DFT results

MgCdSe$_{2}$ [Cm, no. 8]; r²SCAN; mean atomic volume 27.5 Å³ per atom
Sn$_{5}$Ge$_{4}$Si$_{3}$ [P3m1, no. 156]; HSEsol; calculated band-gap energy 0.00 eV
In$_{3}$Ga$_{5}$Se$_{5}$S$_{3}$ [P3m1, no. 156]; rVV10; elastic stiffness constant C$_{13}$ 13.85 GPa; elastic stiffness constant C$_{33}$ 38.34 GPa; elastic stiffness constant C$_{44}$ 9.60 GPa; Poisson's ratio (Hill) 0.270
BaLaAu$_{2}$Sn$_{2}$ [P$\bar{3}$m1, no. 164], uniaxial [0001] strain of +1.5%, laterally clamped; HSE06; calculated band-gap energy 0.00 eV
TaIrSi [F$\bar{4}$3m, no. 216]; HSE06; calculated band-gap energy 1.26 eV
Na$_{2}$PbSnCl$_{6}$ [R3, no. 146], uniaxially strained by -3% along [0001]; PBEsol; ε(0) 18.2
Be2ZnHgS4 [P-42m], -0.5% biaxial strain in the (001) plane; HSE06; lowest zone-center optical phonon frequency (negative if imaginary) 69.26 cm^-1
Hf$_{2}$Ta$_{3}$N$_{4}$ [P$\bar{3}$m1, no. 164], keeping the Hf$_{2}$Zr$_{3}$N$_{4}$ lattice; LDA; DOS within ~0.2 eV of E$_{F}$ 0.377 states/eV per atom
CsCaP [P4/nmm, no. 129], P = 4 GPa; HSE06; calculated band-gap energy 2.26 eV
BaPb$_{2}$MgO [P4/mmm, no. 123]; MACE-MPA-0 (machine-learned potential); bulk modulus B 45 GPa
Rb$_{2}$PdS$_{2}$ [Immm, no. 71]; r²SCAN; mean atomic volume 26.5 Å³ per atom
Mg$_{2}$Bi$_{2}$O$_{7}$ [C2/m, no. 12]; HSEsol; lowest zone-center optical phonon frequency (negative if imaginary) -88.89 cm^-1